Calculated properties

1. Al₆SiTe₃O₂₀ (space group Cmmm, No. 65), (100) surface plane: DFT (r2SCAN) VBM depth below vacuum 7.24 eV
2. LiAlW4Si7N16 (space group R3m): DFT (r2SCAN) E_compound − E_competing phases -1 meV per atom, cohesive energy (E_coh) 6.19 eV atom⁻¹
3. CuZnVO₄ (space group C222₁, No. 20): r2SCAN+U shear modulus G 19 GPa, elastic modulus 53 GPa
4. Tl2Zn3Se4 (space group P2/c): DFT (r2SCAN) shear modulus G 12 GPa, elastic modulus 33 GPa
5. CsHf3Bi4Sb (space group Pmmm): DFT (r2SCAN) E_form -0.12 eV atom⁻¹
6. delafossite CuInO₂ (space group R3̄m, No. 166): DFT (r2SCAN) K0 140 GPa
7. ScZrInN (space group P6₃mc, No. 186): DFT (r2SCAN) K0 124 GPa
8. tetragonal zircon BiVO₄: r2SCAN+D4 mass density 6.31 g/cm³, E_compound − E_competing phases 11 meV per atom; vs expt.: density 6.25 g/cm³ (dreyerite, X-ray)
9. LaNiC (space group P4₂/mmc, No. 131), compare: mixture: RPBE GGA-RPBE atomic volume 17.85 Å3/atom, RPBE enthalpy of formation ΔHf at 0 K -0.262 eV atom⁻¹
10. ordered MgTe₀.₈S₀.₂ (space group I4̄m2, No. 119): r2SCAN+rVV10 r2SCAN-BTE κl ∥ a at 300 K 8.63 W/m-K, κ_lat,b (300 K, BTE, r2SCAN) 8.63 W/m-K, lattice thermal conductivity along the c axis at 300 K (BTE, r2SCAN) 5.59 W/m-K, Λ50 at 300 K (phonon BTE, r2SCAN) 87.9 nm, isotopically pure average lattice thermal conductivity at 300 K (r2SCAN, BTE) 7.90 W/m-K, τ_4ph⁻¹/τ_tot⁻¹ for heat-carrying modes (r2SCAN-BTE, T = 300 K) 16.0 %
11. Ti3V2Sn3 (space group P63/mcm): DFT (r2SCAN) V/N 18.2 Å3/atom
12. ZnAl2SnP4 (space group I-4): DFT (r2SCAN) mass density 3.49 g/cm³, E_compound − E_competing phases 2 meV per atom, cohesive energy (E_coh) 3.69 eV atom⁻¹
13. Zn₄TiMo₆N₁₂ (space group P312, No. 149): r2SCANh (remark: without LO-TO splitting) top zone-centre optical mode 766 cm^-1
14. MnSO4 (space group Cmcm): r2SCAN+U shear modulus G 37 GPa, elastic modulus 94 GPa
15. Si16BC14N (space group P-42m): DFT (r2SCAN) mass density 3.20 g/cm³, cohesive energy (E_coh) 6.31 eV atom⁻¹
16. Na₂SbBr₅ (space group C2, No. 5): hybrid DFT (HSE06) HSE06 Raman efficiency of the most intense line between 150 and 450 cm⁻¹ 2297.1 10⁻⁹ per cm and steradian, HSE06 Raman efficiency summed over all non-longitudinal modes between 150 and 450 cm⁻¹ 3373.2 10⁻⁹ per cm and steradian, fraction of the full spectrum's integrated Raman intensity due to the strongest line from 150 to 450 cm⁻¹, calculated with HSE06 45 %
17. Sr3YO4 (space group C2/m): r2SCAN+rVV10 width of the transparency window above the lowest plasmon 2.97 eV, width of the hyperbolic energy window 0.00 eV, CIELAB chroma C*ab 89, CIELAB lightness 52, CIELAB red–green component 55, b* component in CIE L*a*b* color space 71
18. GeO₂ (space group I4₁/amd, No. 141), temperature: 300, bands: hse06, carriers: electrons, doping: 19: perturbation theory (r2SCAN) optical dielectric constant (AMSET input) 3.7
19. In4SnBi4 (space group I4/m): Meep, on r2SCAN+rVV10 WGP extinction ratio at 193 nm 2.6 dB, pass-axis transmittance of the wire grid at 193 nm 29 %
20. KNaNbOF₅ (space group Pna2₁, No. 33): DFT (r2SCAN) shear modulus G 16 GPa, elastic modulus 40 GPa
21. BaTaO₃ (space group Pm3̄m, No. 221), (100) surface plane: r2SCAN+rVV10 E_vac − EF 2.03 eV
22. InGe₂P (space group Cm, No. 8): r2SCAN+rVV10 net spin moment 0.00 μB/atom
23. CaFeF5 (space group C2/c): r2SCAN+U, with HSE06's ε∞ total (electronic + ionic) dielectric constant 7.3
24. K₃CuSn₂Si₂ (space group Pmmn, No. 59), (120) surface plane: DFT (r2SCAN) (remark: may be polar) γ_surf 0.36 J/m^2